Simulation summary

B4NbU [P6/mmm]; DFT (r2SCAN); net magnetic moment 0.00 μB/atom
CsKTe5 [Cm]; r2SCAN + SOC; valence spin splitting 0.00 meV; valence spin splitting coefficient α 0.12 eV Å; conduction spin splitting 32 meV
Gd2MgTh [P4/mmm]; DFT (r2SCAN); mean Bader basin volume (Gd) 26.6 Å³; mean Bader basin volume (Th) 39.4 Å³; mean Bader basin volume (Mg) 27.6 Å³
SbSc2 [P4/nmm]; DFT (r2SCAN) (remark: metallic, and in good metals electrons carry most of the heat); electronic thermal conductivity by Wiedemann Franz at 300 K 16 W/(m K); bulk over shear modulus 1.64; longitudinal sound speed 5.26 km/s; transverse sound speed 3.05 km/s; mean sound speed 3.39 km/s; Debye temperature 353 K; minimum lattice thermal conductivity 0.78 W/(m K)
Ag3GeMg4 [R-3m]; DFT (r2SCAN) (remark: metallic, and in good metals electrons carry most of the heat); bulk over shear modulus 2.86; longitudinal sound speed 4.18 km/s; transverse sound speed 2.04 km/s; mean sound speed 2.29 km/s; Debye temperature 259 K; minimum lattice thermal conductivity 0.66 W/(m K)
Cs4Pr3DyS8 [R-3m]; r2SCAN+rVV10; volume 30.7 Å³/atom
Zr2MoGe2 [P4/mbm]; DFT (r2SCAN); shear modulus 90.4 GPa; Young's modulus 229 GPa; Poisson ratio 0.26; density 7.88 g/cm³; hydrostatic bulk modulus 161 GPa; universal anisotropy index 0.65
O8PdSrV2 [P-3m1]; DFT (r2SCAN); quadrupole coupling size (V) 0.623 MHz; highest NQR line (V) 0.134 MHz